DFT results

We ran HSE06 on monoclinic ordered CuAlSe0.5S1.5(110) in #5 (Cu termination above S, from the bulk band edges) and found that its ionization potential is 6.05 eV. We ran HSE06 on CuMoO4-III(111) in #2 (2 O termination above O, from the bulk band edges) and found that its ionization potential is 8.01 eV. We ran HSE06 on the (001) surface of sarcopside-type Ni3(PO4)2 in P21/c (ending in Ni over O, from the bulk band edges) and found that its ionization potential is 7.09 eV. When the (001) surface of lanarkite (Pb2O(SO4)) (O termination above S, from the bulk band edges) is calculated with HSE06, the ionization potential is 7.92 eV. We ran HSE06 on trigonal AlSiSe3(10-13) in #162 (Se termination above Se, a half layer of Si, Se, Al, Se and Se, from the bulk band edges) and found that its ionization potential is 6.37 eV. When the (011) surface of Ba2Ca(HPO4)2(H2PO4)2 in P21/c (ending in BaHO2 over HO, from the bulk band edges) is calculated with r2SCAN, the ionization potential is 7.10 eV. When tetragonal Ag3PO4(112) in #121 (O termination above Ag3P, from the bulk band edges) is calculated with HSE06, the ionization potential is 7.30 eV. When rhombohedral Sr3CoIrO6(01-12) in #167 (a half layer of SrCo termination above O, from the bulk band edges) is calculated with HSE06, the ionization potential is 3.04 eV. When the (001) surface of Rb3Ta(O2)4 in I-42m (ending in half a plane of Rb over 2 O, from the bulk band edges) is calculated with HSE06, the ionization potential is 5.59 eV. We ran r2SCAN+rVV10 on orthorhombic TlHgAsS3(111) in #64 (S (out of TlS) termination above Hg, S, As (out of AsS), S (out of AsS), As (out of AsS), S, Hg, S (out of AsS), Tl, Tl (out of TlS) and S, from the bulk band edges) and found that its ionization potential is 6.02 eV. We ran r2SCAN on corundum-type Mg4Nb2O9(10-11) (O (out of 3 O) termination above Mg (out of Mg2Nb), O (out of 3 O), 2 O (out of 3 O), MgNb (out of Mg2Nb), 2 O (out of 3 O) and Mg2Nb, from the bulk band edges) and found that its ionization potential is 6.97 eV. When orthorhombic Er(SeO3)Cl(010) in #62 (O termination above ErSeOCl, from the bulk band edges) is calculated with HSE06 (remark: 4f levels left out), the ionization potential is 8.44 eV. We ran HSE06 on monoclinic LaBiO4(11-1) in #15 (O termination above Bi, from the bulk band edges) and found that its ionization potential is 8.07 eV. When tetragonal scheelite BiVO4(001) in #88 (2 O termination above BiV, from the bulk band edges) is calculated with r2SCAN, the ionization potential is 7.40 eV. We ran r2SCAN on monoclinic K4Ti3S14(10-1) in #15 (S termination above K, from the bulk band edges) and found that its ionization potential is 4.80 eV. We ran HSE06 on orthorhombic La6BO6N3(100) in #63 (La6BO6N3 termination above La6BO6N3, from the bulk band edges) and found that its ionization potential is 3.56 eV. We ran r2SCAN on monoclinic Cu2ZnSiSe3S(11-1) in #8 (Cu termination above Se, from the bulk band edges) and found that its ionization potential is 5.40 eV. When orthorhombic FeGaO3(010) (O termination above a half layer of O and Fe, from the bulk band edges) is calculated with r2SCAN+U, the ionization potential is 7.43 eV. When tetragonal ordered Cd0.5Zn0.5S(112) in #115 (S termination above CdZn, from the bulk band edges) is calculated with HSE06, the ionization potential is 6.64 eV. We ran r2SCAN on β-Cu2P2O7(001) (a half layer of Cu termination above 2 O, from the bulk band edges) and found that its ionization potential is 7.03 eV. When orthorhombic CsB3O5(001) in #19 (a half layer of O termination above B, a half layer of O, O, Cs, B, B, O, O, O, O, B, B, Cs, O, 2 O, B, B, 2 O and O, from the bulk band edges) is calculated with HSE06, the ionization potential is 8.62 eV. When monoclinic KAu(IO3)4(100) in #5 (a half layer of O termination above a half layer of O and I, from the bulk band edges) is calculated with HSE06, the ionization potential is 8.90 eV. We ran HSE06 on rhombohedral K4CdCl6(01-12) in #167 (Cl termination above 2 K, from the bulk band edges) and found that its ionization potential is 7.79 eV. When orthorhombic MgW2O6(210) in #31 (O termination above O and W2O, from the bulk band edges) is calculated with r2SCAN+U, the ionization potential is 5.67 eV.